the reaction cyclo[C(C)CHCHC(CC)CHCH]* + O* → cyclo[C(C)CCHC(CC)CHCH]* + OH* on Ru(0001); harmonic transition-state theory on rev-vdW-DF2 (remark: this method missed its lab check on barriers; the barrier may be too low, as DFT didn't follow the whole path); log10 of the forward rate constant in s⁻¹ (200 °C, per site at unit coverages): -6.9; log10 of the forward rate constant in s⁻¹ (300 °C, per site at unit coverages): -3.3; log10 of the forward rate constant in s⁻¹ (400 °C, per site at unit coverages): -0.8; log10 of the backward rate constant in s⁻¹ (300 °C, per site at unit coverages): 5.3
bare Mo(110) substrate, ordered monolayer of the thiol C11H24S (R-SH → RS* + ½ H2, R = undecyl), molecular coverage 4.09 nm⁻², 2 per periodic cell; optB88-vdW on rev-vdW-DF2 geometries (remark: this kind of calculation missed its lab check; such changes were mostly too negative; noisy by about 0.05 eV); change in work function on coating: -1.83 eV
wurtzite BeO (P63mc), B on O's site; DD-RSH-CAM (remark: this charge state isn't settled); distance from the B atom to its nearest neighbour, O (charge +5): 1.44 Å; displacement of the B atom from the lattice site (charge +5): 2.57 Å; distance from the B atom to its nearest neighbour, O (charge +3): 1.44 Å; displacement of the B atom from the lattice site (charge +3): 1.06 Å; distance from the B atom to its nearest neighbour, Be (charge 0): 1.86 Å; displacement of the B atom from the lattice site (charge 0): 0.01 Å
gaseous GaMe2(NCO), name: (isocyanato)dimethylgallium; ωB97M-V//ωB97X-D3(BJ) (remark: not checked against measurements); vertical ionization energy: 9.96 eV; adiabatic ionization energy: 9.40 eV; adiabatic electron affinity: 0.51 eV; anion vertical detachment energy: 1.54 eV
alpha-quartz silicon dioxide (P3$_2$21), F–H defect pair (F$_\text{O}$–H$_\text{i}$), charge 0, C1 symmetry, local vibrational mode: the 4th highest of 4, a bend or wag of H across its bond to Si, in a phonon gap; r2SCAN meta-GGA (remark: its lab check passed, but had no case like this); harmonic wavenumber: 922 cm-1; harmonic wavenumber (³⁰Si in place of ²⁸Si at a Si 1.44 Å from the defect's H): 919 cm-1
bare Cu(100) substrate, ordered monolayer of the thiol C11H24OS (R-SH → RS* + ½ H2, R = 11-hydroxyundecyl), molecular coverage 3.94 nm⁻², 1 per periodic cell; r²SCAN+rVV10 on rev-vdW-DF2 geometries (remark: this kind of calculation missed its lab check; without the metal adatoms that real thiolates bind; such changes were mostly too negative); change in work function on coating: -1.61 eV
the gas-phase dissociative ionization e⁻ + GeCl4(NH3) → GeCl3(NH3)⁺ + Cl + 2 e⁻; r²SCAN-D4//ωB97X-D3(BJ) (remark: not checked against measurements); thermochemical threshold energy at 0 K: 9.88 eV
gaseous trimethyl(pyrrolidino)silane (SiMe3(NC4H8)), N atom (bonded to 2 C and Si), free molecule; HSE06 ΔSCF on r²SCAN+rVV10 geometries; core-level N 1s binding energy (from the vacuum level, calibrated to one measured line): 403.36 eV; core-level N 1s binding-energy shift (relative to N bonded to 3 H in gaseous NH3): -2.16 eV
aqueous-phase reaction between SiF$_3$(CH$_3$) and H$_2$O forming CH$_4$ and SiF$_3$(OH), in pure water, 1 M undissociated molecules, continuum solvation only; DLPNO-CCSD(T)/CBS//B3LYP-D4 plus ωB97M-V/SMD solvation (remark: checked against only a few measurements); Gibbs energy of reaction at 25 °C: -84.9 kJ/mol
freestanding ZrO$_2$ membrane with (011) faces and 8 cation layers, derived from the polar oIII polymorph (Pca2_1), polarization along c, H$_2$O adsorbed on both sides, 1 per side per 38 Å² surface cell; r²SCAN+rVV10 (remark: not checked against measurements; it may have no barrier to the lower form; only metastable); mean cation Bader charge in cation layer 1 (counted from the polarization's positive face): 2.63 e; mean cation Bader charge in cation layer 2 (counted from the polarization's positive face): 2.68 e; mean cation Bader charge in cation layer 3 (counted from the polarization's positive face): 2.67 e; mean cation Bader charge in cation layer 4 (counted from the polarization's positive face): 2.68 e; mean cation Bader charge in cation layer 5 (counted from the polarization's positive face): 2.68 e; mean cation Bader charge in cation layer 6 (counted from the polarization's positive face): 2.68 e
adsorbate-free amorphous Al$_2$O$_3$, reaction Al(acac)* + Hacac(g) → Al(acac)2* + H* (on O) at a top Al atom (originally bonded to 3 O), 1.11 nm² supercell; r²SCAN+rVV10 (remark: not checked against measurements; a state may be metastable; one patch of a glass that a learned potential made); reaction energy of the ligand's uptake: -2.10 eV
wurtzite zinc(II) oxide, vacancy–H defect pair (V$_\text{Zn}$–H$_\text{i}$), charge -1, Cs symmetry, local vibrational mode: the 4th highest of 5 found about its light atoms, mostly of atoms other than the defect's H, in a phonon gap; r2SCAN meta-GGA (remark: its lab check passed, but had no case like this; further local modes may be missing); harmonic wavenumber: 364 cm-1; harmonic wavenumber (D in place of the defect's H): 357 cm-1; harmonic wavenumber (¹⁸O in place of ¹⁶O at an O 0.98 Å from the defect's H): 351 cm-1
diamond cubic Si (Fd-3m), O on Si's site, in its lowest form at each charge; HSE06 hybrid DFT (remark: a charge isn't stable at this strain); change in formation energy at a hydrostatic volume change of -1.5% (charge +1, Fermi level at the valence band top): -48 meV; change in formation energy at -2% biaxial strain in the (001) plane in the most favourable orientation (charge +1, Fermi level at the valence band top): -254 meV; change in formation energy at +2% biaxial strain in the (001) plane in the most favourable orientation (charge +1, Fermi level at the valence band top): 84 meV; change in formation energy at -1% strain under uniaxial stress along [110] in the most favourable orientation (charge +1, Fermi level at the valence band top): -54 meV
gaseous ZrHCl3, name: trichlorohydridozirconium; binary-encounter-Bethe (BEB) theory on Hartree-Fock orbitals with an ωB97M-V threshold (remark: not checked against measurements; Hartree-Fock's electronic state may differ from DFT's); total electron-impact ionization cross section at 12 eV: 0.0507 Å²; total electron-impact ionization cross section at 15 eV: 1.19 Å²; total electron-impact ionization cross section at 20 eV: 4.69 Å²; total electron-impact ionization cross section at 30 eV: 8.99 Å²; total electron-impact ionization cross section at 50 eV: 12.3 Å²; total electron-impact ionization cross section at 70 eV: 13.0 Å²
palladium monosilicide (PdSi) (Pnma), 0.2 atomic percent excess palladium; PBEsol + dilute-defect thermodynamics (remark: the same calculation in r2SCAN missed its lab check on diffusion in compounds); effective activation energy at 300 °C of diffusion by the Pd vacancy, formation plus migration (along b): 3.34 eV; effective activation energy at 300 °C of diffusion by the Si vacancy, formation plus migration (along b): 1.07 eV; effective activation energy at 300 °C of diffusion by the Pd antisite-vacancy pair, formation plus migration (along b): 0.97 eV; effective activation energy at 300 °C of diffusion by the Pd interstitial, formation plus migration (along b): 2.56 eV; effective activation energy at 300 °C of diffusion by the Si interstitial, formation plus migration (along b): 4.21 eV
Si at the Rh(111)/α-Al$_2$O$_3$(0001) coincidence interface with Al-terminated α-Al$_2$O$_3$, substituting at the Rh site of greatest compression, areal density one solute per 0.75 nm², 3:1 cell matching, rotation angle 30°, Al$_2$O$_3$ in-plane strains of -2.2% and -2.2%; r2SCAN meta-GGA (remark: not checked against measurements; an idealized interface, with no sites tried inside the Al2O3; the cell's two interfaces act on each other across the thin layer; the host has moments that may be an artifact); segregation energy from a substitutional site in bulk Rh (negative if bound): -0.15 eV
tetragonal BTO (P4mm), substitutional Zr on the Ti site (ZrTi), chemical potentials referenced to the elemental phases; rev-vdW-DF2 with HSE06 band edges (remark: the perfect host is probably unstable at 0 K; not checked against measurements); formation energy with Fermi level in mid gap: -0.67 eV; most stable charge with Fermi level in mid gap: 0.00 e
free pair of neutral tellurium and barium atoms, lowest-lying state found, measured from the free-atom dissociation limit; scalar-relativistic Hartree-Fock (remark: not checked against measurements); interaction energy (0.35 Å apart): 10329.6 eV; interaction energy (0.4 Å apart): 7212.6 eV; interaction energy (0.45 Å apart): 5173.8 eV; interaction energy (0.5 Å apart): 3801.7 eV; interaction energy (0.6 Å apart): 2108.4 eV; interaction energy (0.7 Å apart): 1278.0 eV
solid Cu(C4H2Cl6N3)2 (C4H2Cl6N3 has SMILES N=C(N=C([NH-])C(Cl)(Cl)Cl)C(Cl)(Cl)Cl), crystal of discrete molecules packed in P$\bar{1}$, 1 f.u. in the primitive cell; rev-vdW-DF2 (remark: this method missed its lab check on differences between like compounds; this functional's sublimation energies depend on the pseudopotentials); static sublimation energy (no vibrations): 175.6 kJ/mol; sublimation enthalpy at 298 K: 171.3 kJ/mol; energy to separate the crystal into unrelaxed molecules: 185.6 kJ/mol; energy change of a free molecule on relaxing from its shape in the crystal: -10.0 kJ/mol
amorphous InGaZnO$_4$ with 6.9 OH groups per square nanometer, reaction O-H* + Ta(NtBu)(NEt2)3 → O-Ta(NtBu)(NEt2)2* + HNEt2 (first ligand exchange), 1.16 nm² supercell; transition-state theory on HSE06-D3(BJ)//r²SCAN+rVV10 (remark: r2SCAN+rVV10 missed its lab check on barriers; crowded by its periodic images; one patch of a glass that a learned potential made); log10 of the rate constant of crossing the barrier in s⁻¹ (from the adsorbed state, 100 °C): 8.5; log10 of the rate constant of crossing the barrier in s⁻¹ (from the adsorbed state, 200 °C): 9.2; log10 of the rate constant of crossing the barrier in s⁻¹ (from the adsorbed state, 300 °C): 9.6; log10 of the rate constant of crossing the barrier in s⁻¹ (from the adsorbed state, 400 °C): 9.9
adsorbate-free Ir(111), O atom (bonded to C; O-C 1.14 Å; one of 3 alike) of intact adsorbed Mo(CO)6, θ = 0.98 nm⁻²; RPBE ΔSCF on r²SCAN+rVV10 geometries (remark: its lab check passed, but had no case like this; at best metastable, as a reacted form is lower; a charge-transfer final state, so the main line may lie higher); core-level O 1s binding energy (from the Fermi level, calibrated to one measured line): 532.15 eV
reaction Ti(HBr)N* → TiN* + HBr* on N/Ti-terminated TiN(100); harmonic transition-state theory on r²SCAN+rVV10//rev-vdW-DF2 (remark: the same calculation in rev-vdW-DF2 missed its lab check on barriers; freeing the products takes more than this barrier; only an estimate, as no saddle converged; a reactant or product has no intact minimum); log10 of the forward rate constant in s⁻¹ (200 °C): 10.0; log10 of the forward rate constant in s⁻¹ (300 °C): 10.4; log10 of the forward rate constant in s⁻¹ (400 °C): 10.7
the gas-phase reaction [ScH3]2 → 2 ScH3; a collision-limit estimate on ωB97M(2)//PBE0-D3(BJ) (remark: not checked against measurements); log10 of an upper bound on the high-pressure rate constant in s⁻¹ (200 °C): -9.2; log10 of an upper bound on the high-pressure rate constant in s⁻¹ (300 °C): -4.3; log10 of an upper bound on the high-pressure rate constant in s⁻¹ (400 °C): -0.8
amorphous HfO$_2$ bearing 6.7 OH groups per square nanometer, surface O atom (bonded to 3 Hf; 3.9 Å below the adsorbate-free surface's top heavy atom) beside reacted Si(nPr)Cl3 (split into C3H7Cl2Si (on O) and Cl (on Hf)), θ = 0.84 nm⁻²; r²SCAN+rVV10 (remark: one small patch, and a learned potential made the glass; other products may be lower); shortest bond length O-Hf: 2.00 Å; longest bond length O-Hf: 2.15 Å